With r²SCAN, we obtain for LaMg11 (space group I4_1/amd) a C_abs/V of a small sphere in water (400–700 nm) of 11 μm²/μm³ and a C_abs/V of a small sphere in water (700–1350 nm) of 2.4 μm²/μm³.

With r²SCAN+rVV10, we obtain for Na3GaSe3 (space group P2_1/c) an effective mass of electrons of 0.26 m0.

With r²SCAN, we obtain for ordered K1.5Li0.5BeH4 (space group P-3m1) a volume of 12.6 Å3/atom.

With r²SCAN, we obtain for CaMg3Cu8 (space group R3m) a lightness (L*) of 88, a CIELAB red-green coordinate a* of -2, a colour coordinate b* of 12 and a chroma (C*ab) of 12.

Calculations on Cu2VTe3 (space group C2/m) with r²SCAN yield a formation energy from the elements of -0.31 eV atom⁻¹.

With r²SCAN, we obtain for Fe2Co (space group Cmmm) a local magnetic moment on Co of 2.01 μB.

Calculations on Sc6CS3 (space group P2_1/c) with r²SCAN yield a worst-axis resistivity scaling figure of merit ρ0 × λ of 44.4 ×10⁻¹⁶ Ω m².

Calculations on Th2GeSe (space group R-3m) with r²SCAN+rVV10 yield a reflectivity for light of wavelength 450 nm of 34 %, a reflectivity for light of wavelength 550 nm of 32 %, a reflectivity for light of wavelength 633 nm of 32 % and a reflectivity for light of wavelength 650 nm of 31 %.

Calculations on NaPdUSe3 (space group Cmcm) with r²SCAN yield a conduction-band effective mass along a of 1.1 m0, an electron effective mass along the c axis of 3.1 m0 and an electron m* (∥ b) of 7.1 m0.

Calculations on Sr2ScIrO6 (space group C2/m) with r²SCAN yield a magnetic polarization J of 0.18 T and a spin polarization at EF of -100 %.

With r²SCAN, we obtain for gray tin (Sn) an average Bader volume of Sn of 35.4 Å³.

Calculations on GeSi3O8 (space group P3221) with r²SCAN yield an in-plane (ab) hole effective mass of 28 m0 and a hole eff. mass (c direction) of 5.3 m0.

With r²SCAN+rVV10 shifted to the HSE06 gap, we obtain for Fr5CuO2Te (space group P4/mmm) a RI (long-wavelength limit) of 1.95, a high-frequency dielectric constant of 3.81, a n(589 nm) of 2.05, a long-wavelength birefringence of 0.022, a birefringence Δn at 589 nm of 0.040 and a threshold energy for direct absorption of 1 per micrometer of 3.10 eV.

With r²SCAN+U+rVV10, we obtain for K2MoCl6 (space group C2/m) a K 3p orbital occupancy per atom of 6.0, a DOS-weighted average of E − E_VBM over occupied K 3p states of -12.00 eV, a Mo 4d orbital occupancy per atom of 4.4, a Cl 3p orbital occupancy per atom of 5.5 and a DOS-weighted average of E − E_VBM over occupied Cl 3p states of -2.08 eV.

Calculations on BaSe2 (space group I4_1/amd) with r²SCAN+rVV10 yield a Vzz at the Ba nucleus of 5.61 ×10²¹ V/m², a ηQ(Ba) of 0.00, a modulus of the barium nuclear quadrupole coupling e²Qq/h of 32.0 MHz, a frequency of the uppermost Ba NQR line of 16.0 MHz, a Vzz at the Se nucleus of 56.4 ×10²¹ V/m² and a ηQ(Se) of 0.01.

Calculations on Ca3Pt9GeB2 (space group P-3m1) with r²SCAN yield a Pt 5d orbital occupancy per atom of 9.1, a platinum 5d band centre (filled states only, Fermi level at zero) of -3.27 eV, a Ge 4s orbital occupancy per atom of 1.4, a germanium 4s band centre (filled states only, Fermi level at zero) of -9.77 eV, a Ge 4p orbital occupancy per atom of 3.0 and a germanium 4p band centre (filled states only, Fermi level at zero) of -4.20 eV.